Simulation summary

Compound  System  Method  Remark  Result
Pt self-adatom on Pt(110)  -  transition-state theory on r2SCAN+rVV10 with PBEsol's prefactor  this method missed its lab check on barriers; the slab's magnetism may be an artefact  adatom hop rate per path along the second-easiest diffusion direction at 25 °C 5.7e-17 s⁻¹; adatom hop rate per path along the second-easiest diffusion direction at 100 °C 3.2e-11 s⁻¹; adatom hop rate per path along the second-easiest diffusion direction at 250 °C 0.00011 s⁻¹; adatom hop rate per path along the second-easiest diffusion direction at 400 °C 0.49 s⁻¹
stack of two oppositely oriented SnSe2 monolayers in the AbC CbA arrangement  layers pressed together at 4 GPa, registry given from bottom to top, anions as capital letters  HSE06-D3(BJ) on r2SCAN+rVV10 geometries  not checked against measurements; sensitive to the layer spacing, which this method didn't relax  energy (enthalpy) measured from the AbC AcB registry 404.86 meV per unit cell
an O vacancy near the interface of SiO2 on Si(001) (model 2)  1.4 Å into the amorphous SiO2 from interface 1, at a site bonded to 2 Si  HISS  one site in one model; shallow levels aren't counted  charge state stable for all Fermi levels in the Si band gap 0.00 e
first transition state in the aqueous cleavage of the Zr-O bond of Zr(OH)3-OSi(OH)3 (a cluster model of a silicate of Zr) by F⁻  3 further explicit waters, etchant at 1 mol/L, a path on which the metal first binds the new group; at this point: Zr-F forms  B3LYP-D4/C-PCM  -  zirconium–oxygen separation along the bond to the leaving group 2.014 Å; magnitude of the unstable-mode frequency 101 1/cm; r(Zr–F, forming) 3.094 Å; angle between the incoming and leaving groups at the reaction center 74 °